First-principles data

compound; symmetry; system; functional; result
B14 C3 Mo2 Sc5 Ti3; P3m1, trigonal; partner: Cu(001); r²SCAN+rVV10; DFT (r2SCAN+rVV10) work of adhesion to the copper (001) surface 4.50 J/m^2
HfWB3; Cmcm; partner: Cu(001); r²SCAN+rVV10; "DFT (r2SCAN+rVV10) work of adhesion to the copper (001) surface 3.57 J/m^2; r2SCAN+rVV10 wetting ratio with Cu(001) 0.87; r2SCAN+rVV10 interfacial energy with Cu(001) 2.37 J/m^2"